According to hybrid DFT (HSE06), In4AlN3As2 in Cm (uniaxial strain ∥ [010]: +2%) has a theoretical band gap of 0.00 eV.